Computed values

Task: estimate the evGW0@r2SCAN result for La3Al4GaSnO14 [C2].
Answer: theoretical Eg 6.48 eV

Q: What does BEEF-vdW give for Sc2SbTe [P4/mmm]?
A: The average DOS within approximately ±0.2 eV of the Fermi level is 0.541 states/eV per atom and the ⟨vF⟩ is 4.951 10⁵ m/s.

Task: estimate the SG4 result for a neutral barium vacancy defect (Vac_{Ba}) in BaMg₄Pd [Pmma] (periodic cell with 24 atoms).
Answer: average DOS within approximately ±0.4 eV of the Fermi level 0.588 states/eV per atom

Q: What does r2SCAN-L give for a sheet of InSnSe3?
A: The conduction band minimum below the vacuum level is 4.69 eV.

Task: estimate the HSE06 result for a (100) slab of K2NiF4-type C2S (slab thickness = 8.9 Å).
Answer: conduction band minimum below the vacuum level 1.30 eV

Q: What does PBEsol give for a selenium dopant on an indium site (Se_{In}) in indium pyrosilicate (In₂Si₂O₇) [Fd-3m] (1 out of 8) (remark: doubtful: the cell isn't fully relaxed)?
A: The total magnetization of the cell is 1 μ_B and the largest on-site spin moment is 0.293 μ_B.

Q: What does r2SCAN+rVV10 give for a sheet of Ti3Te2 [I4/mmm] (3 layers)?
A: The average DOS within approximately ±0.2 eV of the Fermi level is 0.742 states/eV per atom.

Task: estimate the optB88-vdW result for a freestanding sheet of NaTaOCl₄ [C2/m] (2-layer) (remark: doubtful: the cells may differ in a second way, such as a distortion that only some of them made, so their differences needn't come from the stated change).
Answer: conduction band minimum below the vacuum level 4.96 eV

Task: estimate the r2SCAN+rVV10 result for a neutral B interstitial in Sr2NiCu3Si2 [P3m1] (32-atom cell, from the pure elements) (remark: doubtful: it includes the strain energy of another functional's geometry).
Answer: formation energy E_f 1.34 eV

Task: estimate the PET-OMAD-S (machine-learned potential) result for a neutral magnesium vacancy defect (Vac_{Mg}) in MgScAu₂ [P6₃/mmc] (32-atom host supercell, chemical potentials taken from the elemental phases).
Answer: formation energy E_f 1.80 eV

Task: estimate the PBEsol result for a (100) slab of MnFe₃PtNi₃ [Imm2] (slab thickness = 8.9 Å).
Answer: work function φ 4.70 eV

Q: What does r2SCANh give for B-Nb2O5 [C2/c]?
A: The theoretical max. energy gap near EF is 3.909 eV and the theoretical HOMO-LUMO gap is 3.909 eV.
As measured, Nb2O5 (phase not stated) has a band gap of 3.49 eV (approximate).

Task: estimate the OFR2 result for neutral interstitial bismuth (Biᵢ) in PdSn₆Bi₂ [P31m] (27-atom host supercell, chemical potentials taken from the elemental phases) (remark: doubtful: it includes the strain energy of another functional's geometry).
Answer: formation energy E_f 0.72 eV

Q: What does HSEsol give for a sheet of Mn2GeI6 [P-31m] (2 layers) (remark: not the ground state)?
A: The theoretical Eg is 3.36 eV.

Q: What does HSE06 give for a ruthenium dopant on a germanium site (Ru_{Ge}) in dinickel germanide (Ni₂Ge) [P6₃/mmc] (1 out of 12) (remark: doubtful: the cell isn't fully relaxed)?
A: The average DOS within approximately ±0.4 eV of the Fermi level is 0.288 states/eV per atom, the spin polarization near EF is -14.08 %, the total magnetization of the cell is 12.54 μ_B and the largest on-site spin moment is 2.191 μ_B.

Q: What does PET-OMat-S (machine-learned potential) give for Pd₂AgCu₃ [P4/mmm]?
A: The wavenumber of the lowest-lying optical phonon at the Brillouin zone centre (negative if imaginary) is 97.85 1/cm.

Q: What does HSE06 give for a (100) slab of silver nickel oxide (AgNiO₂) [C2/m] (slab thickness = 10.4 Å) (remark: doubtful: this k-mesh is coarse for a metal)?
A: The conduction band minimum below the vacuum level is 4.94 eV.

Q: What does HSE06 give for a bismuth dopant on a sulfur site (Bi_{S}) (site 1 of 3) in BeLa₃AlS₇ [P6₃] (1 out of 28)?
A: The theoretical max. energy gap near EF is 1.158 eV, the theoretical HOMO-LUMO gap is 0.571 eV, the total magnetization of the cell is 1 μ_B and the largest on-site spin moment is 0.344 μ_B.

Q: What does LDA give for a titanium dopant on a vanadium site (Ti_{V}) (6-fold site) in V₃Mo₃B₄ [C2] (1 out of 9)?
A: The average DOS within approximately ±0.4 eV of the Fermi level is 0.453 states/eV per atom.

Task: estimate the r2SCAN+rVV10 result for a neutral oxygen vacancy defect (Vac_{O}) (site 2 of 3) in MgY₂ZrO₆ [P2₁/c] (40-atom host supercell, chemical potentials taken from the elemental phases).
Answer: formation energy E_f 7.11 eV

Task: estimate the TASK result for the (100) surface of Ga2AlSb3 [Cmc21] (19.4 Å film).
Answer: conduction band minimum below the vacuum level 3.26 eV

Task: estimate the HSE06 result for neutral interstitial lanthanum (Laᵢ) in SrLa₂AlO [P4/mmm] (periodic cell with 30 atoms).
Answer: average DOS within approximately ±0.4 eV of the Fermi level 0.459 states/eV per atom

Task: estimate the HSE06 result for a neutral tellurium vacancy defect (Vac_{Te}) (site 4 of 6) in MgCd₂Zn₃Te₆ [Pm] (24-atom host supercell, chemical potentials taken from the elemental phases).
Answer: formation energy E_f 2.88 eV

Q: What does r2SCAN+D3(BJ)-ATM give for a molybdenum dopant on a mercury site (Mo_{Hg}) in stannite Cu₂HgSnTe₄ (1 out of 4) (remark: doubtful: the moment doesn't fit the electron count, so bands are partly filled on this k-mesh)?
A: The total magnetization of the cell is 1.521 μ_B and the largest on-site spin moment is 1.089 μ_B.